Relaxed structures from a DFT study of cleavage through a sheet of C on N sites in the (10-10) plane of AlN (P63mc); wurtzite structure, 1.62 C per nm² or 1 per 4 primitive cells of the plane, neutral cell, cut between atomic planes 1.79 Å apart, with Al and N outermost on both sides

They can include metastable forms, forms that only their symmetry keeps from distorting, and reference structures, such as a clean host or a free molecule. Many lattices were held, and may come from another functional. Learned potentials proposed many of the starting structures, and made any amorphous part.

A slab (32 Al, 1 C and 31 N atoms), relaxed in r2SCAN with the first 16 atoms held:
64
Lattice="6.2097 -4.9754 0 6.2097 4.9754 0 0 0 21.5" pbc="T T F"
N 6.209 -4.375 9.835
Al 3.104 -2.476 9.835
Al 6.209 -2.476 9.835
Al 9.314 -2.476 9.835
N 3.104 0.6 9.835
N 6.209 0.6 9.835
N 9.314 0.6 9.835
Al 6.209 2.499 9.835
Al 6.209 -4.964 11.628
N 3.104 -1.887 11.628
N 6.209 -1.887 11.628
N 9.314 -1.887 11.628
Al 3.104 0.011 11.628
Al 6.209 0.011 11.628
Al 9.314 0.011 11.628
N 6.209 3.088 11.628
N 3.104 -2.381 6.314
N 6.209 -2.381 6.314
N 9.314 -2.381 6.315
N 6.209 2.594 6.315
Al 6.209 -4.109 6.572
Al 3.104 0.866 6.572
Al 6.209 0.866 6.572
Al 9.314 0.866 6.572
Al 4.656 -1.789 7.03
Al 7.761 -1.789 7.03
Al 4.656 3.186 7.031
Al 7.761 3.186 7.03
N 1.552 0.102 7.106
N 4.656 0.102 7.106
N 7.761 0.102 7.106
N 10.866 0.102 7.106
N 4.656 -1.898 8.987
N 7.762 -1.898 8.988
Al 1.552 -0.027 9.021
Al 4.656 -0.028 9.021
Al 7.761 -0.027 9.021
Al 10.866 -0.026 9.021
N 4.656 3.079 8.99
N 7.761 3.078 8.988
Al 4.656 2.455 12.447
Al 4.656 -2.489 12.477
Al 7.754 -2.5 12.453
N 1.551 0.596 12.474
N 4.656 0.587 12.476
N 7.762 0.596 12.474
N 10.866 0.59 12.476
Al 7.768 2.475 12.453
N 7.792 -2.394 14.376
C 4.656 -2.313 14.44
Al 4.656 0.637 14.428
Al 1.538 0.694 14.411
Al 7.775 0.694 14.411
Al 10.866 0.681 14.432
N 4.656 2.549 14.365
N 7.73 2.581 14.376
Al 9.337 -1.65 14.904
Al 6.185 3.326 14.904
Al 3.034 -1.638 15.023
Al 6.279 -1.638 15.023
N 6.209 -4.894 15.147
N 9.313 0.082 15.147
N 3.079 0.118 15.176
N 6.234 0.118 15.176

A slab (32 Al, 1 C and 31 N atoms), relaxed in r2SCAN with the first 16 atoms held:
64
Lattice="6.2097 -4.9754 0 6.2097 4.9754 0 0 0 21.5" pbc="T T F"
N 6.209 -4.375 9.835
Al 3.104 -2.476 9.835
Al 6.209 -2.476 9.835
Al 9.314 -2.476 9.835
N 3.104 0.6 9.835
N 6.209 0.6 9.835
N 9.314 0.6 9.835
Al 6.209 2.499 9.835
Al 6.209 -4.964 11.628
N 3.104 -1.887 11.628
N 6.209 -1.887 11.628
N 9.314 -1.887 11.628
Al 3.104 0.011 11.628
Al 6.209 0.011 11.628
Al 9.314 0.011 11.628
N 6.209 3.088 11.628
N 3.104 -2.384 6.312
N 6.209 -2.384 6.312
N 9.314 -2.384 6.312
N 6.209 2.591 6.312
Al 6.209 -4.112 6.567
Al 3.104 0.863 6.568
Al 6.209 0.863 6.569
Al 9.314 0.863 6.568
Al 4.657 -1.793 7.029
Al 7.762 -1.793 7.029
Al 4.657 3.182 7.029
Al 7.761 3.182 7.029
N 1.552 0.099 7.104
N 4.656 0.099 7.105
N 7.762 0.099 7.105
N 10.867 0.099 7.104
N 4.657 -1.899 8.986
N 7.761 -1.899 8.986
Al 1.552 -0.029 9.018
Al 4.657 -0.029 9.02
Al 7.761 -0.029 9.02
Al 10.866 -0.029 9.018
N 4.657 3.077 8.987
N 7.762 3.077 8.987
Al 4.661 -2.485 12.49
Al 7.757 -2.485 12.49
N 1.549 0.598 12.518
N 4.657 0.596 12.494
N 7.762 0.596 12.494
N 10.869 0.598 12.518
Al 4.654 2.48 12.475
Al 7.764 2.48 12.475
N 4.654 -1.839 14.308
N 7.764 -1.839 14.308
N 4.635 3.091 14.303
N 7.783 3.091 14.303
Al 1.615 0.006 14.397
Al 10.803 0.006 14.397
Al 4.668 0.054 14.372
Al 7.751 0.054 14.372
Al 6.209 2.397 14.95
Al 6.209 -2.503 15.028
Al 3.088 2.364 14.954
Al 9.33 2.364 14.954
N 6.209 0.639 15.142
C 6.209 -4.363 15.231
N 3.138 0.619 15.167
N 9.28 0.619 15.167

A slab (32 Al, 1 C and 31 N atoms, net moment 1 μB), relaxed in r2SCAN with the first 16 atoms held:
64
Lattice="6.2097 -4.9754 0 6.2097 4.9754 0 0 0 21.5" pbc="T T F"
N 6.209 -4.375 9.835
Al 3.104 -2.476 9.835
Al 6.209 -2.476 9.835
Al 9.314 -2.476 9.835
N 3.104 0.6 9.835
N 6.209 0.6 9.835
N 9.314 0.6 9.835
Al 6.209 2.499 9.835
Al 6.209 -4.964 11.628
N 3.104 -1.887 11.628
N 6.209 -1.887 11.628
N 9.314 -1.887 11.628
Al 3.104 0.011 11.628
Al 6.209 0.011 11.628
Al 9.314 0.011 11.628
N 6.209 3.088 11.628
N 3.104 -2.383 6.315
N 6.209 -2.383 6.315
N 9.314 -2.383 6.316
N 6.209 2.593 6.316
Al 6.209 -4.111 6.571
Al 3.104 0.865 6.572
Al 6.209 0.865 6.572
Al 9.314 0.865 6.571
Al 4.656 -1.791 7.031
Al 7.761 -1.791 7.031
Al 4.656 3.184 7.032
Al 7.761 3.184 7.031
N 1.552 0.1 7.106
N 4.656 0.1 7.106
N 7.761 0.1 7.106
N 10.866 0.1 7.106
N 4.656 -1.898 8.989
N 7.762 -1.898 8.989
Al 1.552 -0.027 9.02
Al 4.656 -0.028 9.021
Al 7.761 -0.027 9.02
Al 10.866 -0.026 9.02
N 4.656 3.079 8.991
N 7.761 3.078 8.989
Al 4.656 2.451 12.446
Al 4.656 -2.49 12.467
Al 7.755 -2.502 12.453
N 1.55 0.596 12.474
N 4.656 0.583 12.478
N 7.762 0.596 12.474
N 10.866 0.593 12.477
Al 7.768 2.473 12.453
N 7.796 -2.398 14.376
C 4.656 -2.308 14.441
Al 4.656 0.64 14.436
Al 1.546 0.692 14.414
Al 7.767 0.692 14.414
Al 10.866 0.662 14.419
N 4.656 2.552 14.364
N 7.727 2.578 14.376
Al 9.337 -1.645 14.902
Al 6.185 3.33 14.902
Al 3.023 -1.64 15.03
Al 6.29 -1.64 15.03
N 6.209 -4.888 15.142
N 9.314 0.087 15.142
N 3.083 0.112 15.179
N 6.23 0.112 15.179

A slab (32 Al, 1 C and 31 N atoms, net moment 1 μB), relaxed in r2SCAN with the first 16 atoms held:
64
Lattice="6.2097 -4.9754 0 6.2097 4.9754 0 0 0 21.5" pbc="T T F"
N 6.209 -4.375 9.835
Al 3.104 -2.476 9.835
Al 6.209 -2.476 9.835
Al 9.314 -2.476 9.835
N 3.104 0.6 9.835
N 6.209 0.6 9.835
N 9.314 0.6 9.835
Al 6.209 2.499 9.835
Al 6.209 -4.964 11.628
N 3.104 -1.887 11.628
N 6.209 -1.887 11.628
N 9.314 -1.887 11.628
Al 3.104 0.011 11.628
Al 6.209 0.011 11.628
Al 9.314 0.011 11.628
N 6.209 3.088 11.628
N 3.104 -2.382 6.313
N 6.209 -2.381 6.313
N 9.314 -2.382 6.313
N 6.209 2.594 6.312
Al 6.209 -4.109 6.569
Al 3.104 0.866 6.57
Al 6.209 0.866 6.57
Al 9.314 0.866 6.57
Al 4.657 -1.79 7.03
Al 7.761 -1.79 7.03
Al 4.657 3.185 7.029
Al 7.761 3.185 7.029
N 1.551 0.102 7.105
N 4.656 0.102 7.106
N 7.762 0.102 7.106
N 10.867 0.102 7.105
N 4.657 -1.899 8.987
N 7.761 -1.899 8.987
Al 1.552 -0.028 9.019
Al 4.657 -0.029 9.02
Al 7.761 -0.029 9.02
Al 10.866 -0.028 9.019
N 4.657 3.077 8.987
N 7.761 3.077 8.987
Al 4.66 -2.489 12.487
Al 7.758 -2.489 12.487
N 1.548 0.595 12.521
N 4.657 0.597 12.494
N 7.761 0.597 12.494
N 10.87 0.595 12.521
Al 4.654 2.482 12.475
Al 7.764 2.482 12.475
N 4.653 -1.847 14.304
N 7.765 -1.847 14.304
N 4.639 3.089 14.308
N 7.779 3.089 14.308
Al 1.608 0.007 14.399
Al 4.664 0.045 14.368
Al 7.754 0.045 14.368
Al 10.81 0.007 14.399
Al 6.209 2.376 14.941
Al 6.209 -2.5 15.031
Al 3.09 2.357 14.95
Al 9.328 2.357 14.95
N 6.209 0.621 15.141
N 3.138 0.613 15.164
N 9.28 0.613 15.164
C 6.209 -4.359 15.264

A periodic cell of the crystal with a sheet of the guest (32 Al, 1 C and 31 N atoms), relaxed in r2SCAN with its height free:
64
Lattice="6.2097 -4.9754 0 6.2097 4.9754 0 0 0 10.8032" pbc="T T T"
N 3.106 -1.889 0.898
N 6.21 -1.875 0.909
N 9.314 -1.889 0.898
Al 3.098 0.014 0.899
Al 6.21 0.032 0.899
Al 9.321 0.014 0.899
N 6.21 3.073 0.919
Al 6.21 -4.96 0.964
Al 4.655 -2.476 1.808
Al 7.764 -2.476 1.808
N 1.568 0.602 1.838
N 4.655 0.599 1.803
N 7.765 0.599 1.803
N 10.852 0.602 1.838
Al 4.65 2.498 1.809
Al 7.769 2.498 1.809
N 4.658 -1.887 3.602
N 7.761 -1.887 3.602
Al 1.559 0.011 3.619
Al 4.659 0.011 3.598
Al 7.76 0.011 3.598
Al 10.86 0.011 3.619
N 4.655 3.086 3.605
N 7.764 3.086 3.605
N 6.21 -4.378 4.51
Al 3.107 -2.478 4.502
Al 6.21 -2.479 4.502
Al 9.313 -2.478 4.502
N 3.115 0.6 4.503
N 6.21 0.6 4.5
N 9.304 0.6 4.503
Al 6.21 2.5 4.502
Al 6.21 -4.961 6.307
N 3.107 -1.888 6.296
N 6.21 -1.891 6.299
N 9.312 -1.888 6.296
Al 3.117 0.009 6.288
Al 6.21 0.008 6.293
Al 9.303 0.009 6.288
N 6.21 3.088 6.3
Al 4.657 -2.48 7.197
Al 7.763 -2.48 7.197
N 1.574 0.6 7.174
N 4.663 0.597 7.198
N 7.756 0.597 7.198
N 10.845 0.6 7.174
Al 4.656 2.497 7.191
Al 7.764 2.497 7.191
N 4.655 -1.881 8.995
N 7.764 -1.881 8.995
Al 1.597 0.009 8.966
Al 4.672 0.028 8.997
Al 7.748 0.028 8.997
Al 10.823 0.009 8.966
N 4.642 3.073 8.989
N 7.777 3.073 8.989
C 6.21 -4.44 9.911
Al 3.11 -2.479 9.907
Al 9.31 -2.479 9.907
Al 6.21 -2.443 9.91
N 3.131 0.6 9.902
N 6.21 0.618 9.906
N 9.288 0.6 9.902
Al 6.21 2.54 9.905

A periodic cell of the crystal with a sheet of the guest (32 Al, 1 C and 31 N atoms, net moment 1 μB), relaxed in r2SCAN with its height free:
64
Lattice="6.2097 -4.9754 0 6.2097 4.9754 0 0 0 10.8022" pbc="T T T"
N 3.107 -1.89 0.892
N 6.211 -1.891 0.891
N 9.316 -1.89 0.893
Al 3.102 0.012 0.893
Al 6.211 0.025 0.892
Al 9.321 0.012 0.893
N 6.211 3.072 0.912
Al 6.213 -4.969 0.969
Al 4.655 -2.482 1.801
Al 7.767 -2.481 1.8
N 1.571 0.6 1.834
N 4.658 0.594 1.797
N 7.765 0.595 1.796
N 10.852 0.599 1.833
Al 4.654 2.493 1.803
Al 7.768 2.494 1.802
N 4.66 -1.888 3.594
N 7.762 -1.888 3.594
Al 1.561 0.01 3.615
Al 4.662 0.011 3.592
Al 7.761 0.01 3.591
Al 10.86 0.01 3.614
N 4.657 3.085 3.598
N 7.766 3.085 3.597
N 6.211 -4.378 4.504
Al 3.107 -2.478 4.495
Al 6.211 -2.479 4.496
Al 9.315 -2.478 4.495
N 3.118 0.6 4.496
N 6.212 0.599 4.494
N 9.304 0.6 4.496
Al 6.212 2.499 4.496
Al 6.212 -4.96 6.302
N 3.107 -1.885 6.288
N 6.211 -1.889 6.293
N 9.315 -1.886 6.289
Al 3.119 0.012 6.281
Al 6.211 0.011 6.288
Al 9.303 0.011 6.282
N 6.211 3.09 6.292
Al 4.656 -2.478 7.185
Al 7.766 -2.48 7.186
N 1.577 0.603 7.168
N 4.665 0.602 7.192
N 7.758 0.6 7.192
N 10.846 0.604 7.166
Al 4.66 2.503 7.188
Al 7.764 2.501 7.187
N 4.654 -1.884 8.986
N 7.765 -1.886 8.987
Al 1.617 0.02 8.962
Al 4.673 0.026 8.989
Al 7.748 0.025 8.99
Al 10.806 0.028 8.961
N 4.65 3.091 8.985
N 7.773 3.085 8.984
C 6.214 -4.461 9.908
Al 3.103 -2.477 9.9
Al 9.318 -2.476 9.901
Al 6.207 -2.424 9.887
N 3.145 0.605 9.897
N 6.211 0.612 9.898
N 9.278 0.604 9.897
Al 6.211 2.531 9.899
